crystal & space group & system & functional & remark & result \\
\hline
CsKCd2Sb2 & P-3m1 & (11-20) surface, 7.2 Å film & HSE06 & - & ionization potential 4.06 eV \\
CaPt2In & P63/mmc, hexagonal & - & r2SCAN & - & cell parameter a 4.566 Å; lattice parameter c 9.010 Å; volumetric mass density 11.13 g/cm3; average nearest-neighbor distance 2.817 Å; smallest interatomic separation 2.749 Å \\
KLi2As & Pmmn, orthorhombic & - & PBEsol & - & formation energy -0.58 eV atom⁻¹ \\
ScHf3Te8 & C2/m, monoclinic & 2D form, number of layers: 1 & HSE06+D3(BJ) & doubtful: it includes the strain energy of another functional's geometry & formation energy -0.81 eV atom⁻¹ \\
ZnTiNb2O8 & P2, monoclinic & cadmium on the zinc site (Cd_Zn), 1-in-4 replacement & HSE06 & - & calculated largest energy gap near the Fermi level 4.204 eV; calculated E_gap (HOMO-LUMO) 4.204 eV \\
IrAlF6 & R-3, rhombohedral & manganese on the iridium site (Mn_Ir), 1-in-4 replacement & HSE06 & doubtful: it includes the strain energy of another functional's geometry & substitution energy E_sub -4.46 eV \\
Mg2AgInSe4 & Cm, monoclinic & - & HSE06 & - & calculated largest energy gap near the Fermi level 1.154 eV; calculated E_gap (HOMO-LUMO) 1.154 eV \\
InI2 & Pnna & (001) surface, 5.5 Å film & r2SCAN & - & ionization potential 6.28 eV \\
Sc2NS(11-20) surface & P63/mmc, hexagonal & film thickness 6.6 Å & r2SCAN & - & work function Φ 2.84 eV \\
Mg4YCu2(10-11) surface & R-3m, rhombohedral & film thickness 12.2 Å & r2SCAN+SOC & doubtful: it includes the strain energy of another functional's geometry & surface energy γ 1.03 J/m² \\
Hf2Mn3Fe(10-10) surface & P63/mmc, hexagonal & film thickness 4.2 Å & r2SCAN & - & average nearest-neighbor distance 2.608 Å; separation of the film's two opposite outermost atomic planes 3.321 Å; smallest interatomic separation 2.518 Å \\
Ga2Ti2O7 & P21/c, monoclinic & zinc on the gallium site (Zn_Ga), 1-in-8 replacement & SOGGA & doubtful: it includes the strain energy of another functional's geometry & substitution energy E_sub 3.11 eV \\
VW2GeSi5 & I4mm, tetragonal & tantalum on the vanadium site (Ta_V), 1-in-4 replacement & PBEsol & - & density of states N(E) averaged over approximately E_F ± 0.4 eV 0.247 states/eV per atom \\
SrCo2PAs & I4mm, tetragonal & - & r2SCAN & - & density of states N(E) averaged over approximately E_F ± 0.4 eV 0.535 states/eV per atom; near-E_F spin polarization 22.93 %; maximum site-projected spin moment 0.633 μ_B \\
CsCl-type LaIn & Pm-3m, cubic & neutral lanthanum vacancy (V_La), 32-atom supercell, In-rich conditions & r2SCAN+rVV10 & doubtful & formation energy E_f 0.96 eV \\
ScZr2Zn5(100) surface & I4/mmm, tetragonal & film thickness 11.1 Å & r2SCAN & - & average nearest-neighbor distance 2.717 Å; separation of the film's two opposite outermost atomic planes 9.330 Å; smallest interatomic separation 2.625 Å \\
La2SnO5(100) surface & Pbam, orthorhombic & film thickness 9.8 Å & PBEsol & - & surface energy γ 0.79 J/m² \\
GaAlPSb & P-4m2, tetragonal & neutral gallium interstitial (Ga_i), relative to the pure elements, supercell of 32 atoms & SevenNet-l3i5 (machine-learned potential) & - & formation energy E_f 2.03 eV \\
HfZrS2Te2 & - & neutral hafnium vacancy (V_Hf) in a sheet, 36 atoms per supercell & AM05 & doubtful & work function Φ 5.65 eV \\
TaRu5Si4 & P4/mmm & (101) surface, 5.7 Å film & r2SCAN & - & work function Φ 4.70 eV \\
ZrNb2VN4(100) surface & Imm2, orthorhombic & film thickness 5.9 Å & r2SCAN & - & work function Φ 3.73 eV \\
BiSbS3 & C2/m & sheet, 1 layer & N12-SX & - & ionization potential 6.53 eV \\
CdMo11Ir4 & I41/amd, tetragonal & two widely spaced dopants & PET-OMat-S (machine-learned potential) & - & energy change ΔE on forming the pair from isolated defects 0.558 eV \\
Tl2SeBr6(101) surface & I4/m, tetragonal & film thickness 17.7 Å & HSE06 & - & calculated minimum direct energy gap 2.811 eV \\